Simulation summary

According to r2SCAN meta-GGA, TiRuSi [#62] has a DOS at EF of 0.22 per eV per atom.

At the r2SCAN meta-GGA level, PrAu2Al2 [#129] shows a DOS at EF of 0.47 per eV per atom.

At the r2SCAN meta-GGA level, HfZrCoIr [F-43m] shows a DOS at EF of 0.47 per eV per atom.

At the r2SCAN meta-GGA level, Sc5Pt6Al [#71] shows a DOS at EF of 0.48 per eV per atom.

According to r2SCAN+rVV10, In6SnBi2 [#12] has a DOS at EF of 0.44 per eV per atom.

According to r2SCAN meta-GGA, LaYNiRh [Amm2] has a DOS at EF of 0.58 per eV per atom.

According to r2SCAN+rVV10, BaY2Se3 [#164] has a DOS at EF of 0.39 per eV per atom.

According to r2SCAN meta-GGA, Y10Ge3Bi3 [P-62m] has a DOS at EF of 0.66 per eV per atom.

According to r2SCAN meta-GGA, Mg2Ni2Zn [#127] has a DOS at EF of 0.63 per eV per atom.

According to r2SCAN meta-GGA, RhCuAl2 [#67] has a DOS at EF of 0.081 per eV per atom.

At the r2SCAN meta-GGA level, Sr3Cu3Ga [#12] shows a DOS at EF of 0.56 per eV per atom.

At the r2SCAN meta-GGA level, Zr2Co [#12] shows a DOS at EF of 0.81 per eV per atom.

At the r2SCAN meta-GGA level, Pd4Au5Zn2 [#10] shows a DOS at EF of 0.27 per eV per atom.

According to r2SCAN meta-GGA, ZrTaMnRu [#99] has a DOS at EF of 0.23 per eV per atom.

At the r2SCAN meta-GGA level, La2IrSn2 [C2/m] shows a DOS at EF of 0.70 per eV per atom.

According to r2SCAN meta-GGA, TbRuSi [#62] has a DOS at EF of 0.74 per eV per atom.

At the r2SCAN meta-GGA level, CaNiC2 [#38] shows a DOS at EF of 0.088 per eV per atom.

At the r2SCAN meta-GGA level, Ca2Pd4Zn5 [Fmmm] shows a DOS at EF of 0.32 per eV per atom.

At the r2SCAN meta-GGA level, AgAu4Sn [#12] shows a DOS at EF of 0.25 per eV per atom.

At the r2SCAN meta-GGA level, CaLaRu6B4 [Pmmm] shows a DOS at EF of 0.67 per eV per atom.

According to r2SCAN meta-GGA, Cu2AuZn2 [P4/mbm] has a DOS at EF of 0.25 per eV per atom.

According to r2SCAN meta-GGA, AgAuZnAl [#216] has a DOS at EF of 0.18 per eV per atom.

At the r2SCAN meta-GGA level, SrCoZnGe2 [#119] shows a DOS at EF of 0.26 per eV per atom.

At the r2SCAN meta-GGA level, La3Mg [#221] shows a DOS at EF of 1.12 per eV per atom.

At the r2SCAN meta-GGA level, TiRh2P12 [#15] shows a DOS at EF of 0.15 per eV per atom.

According to r2SCAN meta-GGA, YPd3 [#194] has a DOS at EF of 0.28 per eV per atom.

At the r2SCAN meta-GGA level, Sc2PdAu [P4/mmm] shows a DOS at EF of 0.65 per eV per atom.

According to r2SCAN+rVV10, BaYAu2Sb2 [P-3m1] has a DOS at EF of 0.48 per eV per atom.

According to r2SCAN meta-GGA, Y2Ni3RhGe4 [#115] has a DOS at EF of 0.43 per eV per atom.

At the r2SCAN+rVV10 level, BaLaMnSe4 [Cmcm] shows a DOS at EF of 0.15 per eV per atom.

At the r2SCAN meta-GGA level, Sc3Pd7Si4 [#12] shows a DOS at EF of 0.47 per eV per atom.

At the r2SCAN meta-GGA level, Hf3Zr13 [Amm2] shows a DOS at EF of 0.73 per eV per atom.